DFT results

1. V2O3 in Ibca, No. 73: r2SCAN+U bulk modulus B 213 GPa [experiment: V2O3 (α-Al2O3 type (trigonal), R-3c): bulk modulus = 167.82 GPa (single crystal, 298 K, isothermal, Hill average, ultrasonic pulse)]
2. Sc2AsS in R-3m, No. 166, C interstitial: GGA-PBEsol binding energy for single-C insertion -3.03 eV, volume occupied by a single inserted C atom 11.9 Å3, change in total magnetic moment of the cell on adding one C atom 0.00 Bohr magnetons
3. ZnMnTi2O6 in R3, No. 146, ion: Li, by: interstitial, directions: 1: a search for hops corrected in HSE06 (with a learned potential, which alone relaxed some or all structures) HSE06 migration barrier of interstitial Li along the lowest-energy path 1.415 eV
4. W31Ag in Fm-3m: r²SCAN cell volume per atom 15.9 Å³ per atom
5. Nd3SbTe2 in Immm, No. 71, anion: Te: r2SCAN+rVV10 reaction energy for hydrolysis to H2Te 0.00 eV per H₂O
6. ZnFeRhO4 in Imma: HSE formation energy -1.44 eV per atom
7. Cu2InSe2S in P-3m1, (0001) surface: r²SCAN E_vac − E_F 4.08 eV
8. ordered ZnSiSb0.5As1.5 in C2, No. 5, substitutional Ga on the Si site: a hydrogen-like model (on r2SCAN's band mass) (remark: a hydrogen-like estimate) acceptor ionization energy 0.02 eV, ionization energy of the deepest defect level, measured from the nearer band edge 0.02 eV
9. Li2CuO2(011) surface in Immm, No. 71: r²SCAN (remark: on (011), next to Cu and O) r2SCAN final-state (FS) energy of H2 split into neighbouring adsorbates 0.61 eV
10. α-Si3N4 in P31c, Cd on Si's site: the study of a defect (r2SCAN, along one configuration coordinate) FWHM of the defect emission band at room temperature 0.64 eV, total Huang-Rhys (HR) factor of the defect centre 7.8
11. Ag6AuSn in Pmm2: r2SCAN+rVV10 cell volume per atom 17.7 Å³ per atom
12. SrLaMnTaO6 in P21, No. 4: r²SCAN magnetization M 0.00 μB/atom